First-principles data

| Crystal | Symmetry | Case | Theory | Result | experiment |
|---|---|---|---|---|---|
| MgKPCl6 | P312 | (10-10) biaxial strain, ε∥ = +3.6%, ε⊥ = 0 | PBEsol0 | calculated minimum direct band gap 4.918 eV | - |
| beta-gallium sesquiselenide | - | - | HSE06 | calculated minimum direct band gap 1.958 eV | band gap = 1.98 eV (β, 300 K, electrical) |
| Cd4Hg2SeTe5 | P3m1 | - | HSE06 | calculated minimum direct band gap 0.718 eV; hole effective mass mh* harmonically averaged over directions 0.158 m0 | - |
| BeMgGe2P4 | I-4 | in the MgBeSi2P4 lattice | PBEsol+D3(BJ) | calculated minimum direct band gap 1.171 eV | - |
| CdCuCsS2 | Cmme | in the CsCuCdSe2 lattice | r²SCAN | calculated minimum direct band gap 2.249 eV | - |
| 2H-carborundum | - | -1.2% uniaxial deformation along [1-100] | HSE06 | calculated minimum direct band gap 5.120 eV | unstrained SiC (3C, F-43m): smallest direct gap = 6.0 eV (298 K) |
| Ga5InP6 | P-4m2 | - | HSE06 | calculated minimum direct band gap 2.213 eV | - |
| Mg2CdS2Se | Imm2 | - | r²SCAN0 | calculated minimum direct band gap 3.981 eV | - |
| CsSrH2F | P4/mmm | at 1 GPa | HSE06 | calculated minimum direct band gap 3.735 eV | - |
| CaBa2F6 | Immm | in the Ba2PbF6 lattice | PBE0 | calculated minimum direct band gap 9.161 eV | - |
| AlNaAsH | P6_3mc | -1% uniaxial deformation along [11-20] | HSE06 | calculated minimum direct band gap 3.415 eV | - |
| Sn2BaTl2Te4 | C2/m | -3% uniaxial deformation along [010] | r²SCAN+rVV10 | calculated minimum direct band gap 0.872 eV | - |
| C2F6S | P2_1/m | P = 2 GPa | r²SCAN+rVV10 | calculated minimum direct band gap 5.414 eV | - |
| CaSe3 | Aea2 | - | HSE06 | calculated minimum direct band gap 0.968 eV | - |
| InGa3Te3S | P3m1 | -1% biaxial strain in the (0001) plane | HSE06+D3 | calculated minimum direct band gap 1.489 eV; E_strain 1.929 meV per atom; average of the two in-plane principal stresses (tension taken as positive) -0.944 GPa | - |
| Pb2YSbO6 | C2/m | under +4.5% shear between [001] and [010] | r²SCAN+SOC | calculated minimum direct band gap 2.563 eV | - |